triclinic LaI₄ (P1̄) was studied in rev-vdW-DF2, where its crystallographic density D_x equals 5.08 g/cm³ and its signed distance to the hull of all other phases (positive above) equals 31 meV atom⁻¹.

monoclinic Sc₈As₄Se₃ (C2/m) was studied in r²SCAN, where its magnetic moment per atom equals 0.00 Bohr magnetons per atom.

spinel MgCr₂S₄ was studied in HSE, where its computed direct band gap equals 2.87 eV.

Cs2Sr3I8 (C2/m) was studied in G₀W₀@r²SCAN, where its G0W0-corrected r2SCAN minimum direct band gap equals 6.60 eV and its offset of the smallest direct gap above the band gap in G0W0 starting from r2SCAN equals 0.05 eV.